Calculated properties

compound & space group & case & method & result & measured \\
\hline
Nd$_{23}$Al$_6$Zr$_5$N$_{24}$ & P-3m1, no. 164 & neutral aluminum monovacancy ($\mathrm{V_{Al}}$), Al-rich & DFT (r2SCAN) & E$_f$ 0.63 eV & - \\
LiMgNiZn$_3$ & P6$_3$mc, no. 186 & - & hybrid DFT (HSE06) & calculated bandgap 0.00 eV & - \\
Sc2RuSn & Fm-3m & - & DFT (r2SCAN) & ρ 6.71 g/cc; energy relative to competing phases 127 meV per atom; E$_{coh}$ per atom 4.96 eV per atom; Fermi-level density of states 0.50 per eV per atom & - \\
KScIr5Ge2 & P4/mmm & - & DFT (r2SCAN) & bulk modulus K 70 GPa & - \\
PbBiCuO2Te & P4/nmm & orbitals: Bi Cu O Pb Te & the single-layer tool (HSE06, on r²SCAN+rVV10's structure) & HSE06 band gap of the free-standing monolayer 0.79 eV & - \\
K2SiO3 & Cmce & - & DFT (r2SCAN) & ρ 2.73 g/cc; energy relative to competing phases -31 meV per atom; E$_{coh}$ per atom 5.01 eV per atom & K2SiO3 (phase not stated): density 2.27 g/cm³ \\
TiNi$_4$Ga$_3$ & R-3m, no. 166 & - & DFT (r2SCAN) & bulk modulus K 177 GPa & - \\
Sr$_7$Mg$_5$Cd$_{12}$As$_{16}$ & Cm, no. 8 & - & DFT (r2SCAN) & calculated direct gap E$_g$^dir 0.87 eV & - \\